PBEsol+DMFT run on ZnNi2Si2 in I4/mmm finished: highest long-lived on-site d-electron moment in the paramagnetic (PM) phase = 0.028 μ_B, max. instantaneous d moment = 0.958 μ_B, effective mass enhancement = 1.121
AM05 run on lutetium oxyselenide (Lu2O2Se) in P-3m1 finished: computed minimum direct energy gap = 2.116 eV
PBEsol run on ordered In0.5Al0.25Ga0.25P0.5Sb0.5 in Cm finished: minimum optical phonon frequency ω_min at the Γ point (imaginary modes negative) = 38.19 cm⁻¹
r²SCAN+D3(BJ) run on TiSnPtSe6 in Cm (remark: without LO-TO splitting) finished: highest-frequency Γ mode without LO–TO splitting = 308 cm⁻¹
SevenNet-0 (machine-learned potential) run on Na5Ge2 in R-3m (remark: without LO-TO splitting) finished: highest-frequency Γ mode without LO–TO splitting = 178 cm⁻¹
r²SCAN+rVV10 run on InMoO4F in C2/m (remark: doubtful: it relaxed to a cell whose proportions differ from the given one's by over 8%) finished: computed minimum direct energy gap = 4.445 eV
HSE06 run on ordered Rb0.5Cs0.5O3 in Cmmm finished: formation energy per atom = -0.34 eV per atom
DD-RSH-CAM run on SrMg3S4 in P4/mmm finished: computed minimum direct energy gap = 3.651 eV
WC run on LaAgPt2Al2 in Cccm (remark: doubtful) finished: average DOS within approximately ±0.4 eV of the Fermi level = 0.560 states/eV per atom
PBEsol run on PtPb2 in Fm-3m finished: minimum optical phonon frequency ω_min at the Γ point (imaginary modes negative) = 94.98 cm⁻¹
r²SCANh+SOC run on ordered Hg0.25Zn0.75S0.75Te0.25 in R3m, ε_[1-100] = +1.6%, uniaxial finished: V/N = 23.1 A^3/atom
rev-vdW-DF2 run on Sc4PAsBiSb in P2/m finished: computed band gap = 0.00 eV
rVV10 run on ordered In0.25Ga0.75TeI in P1 finished: compression modulus = 18 GPa
HSE06 run on ordered ZrS1.5Te0.5 in Pmn2_1 finished: computed minimum direct energy gap = 0.484 eV
WC run on Pd2FeAu in P4/mmm finished: magnetic moment per atom = 0.90 μ_B/atom
PET-OMat-S (machine-learned potential) run on Y3AsTe2 in P-3m1, under biaxial strain of +1.5% in the (0001) plane finished: V/N = 28.0 A^3/atom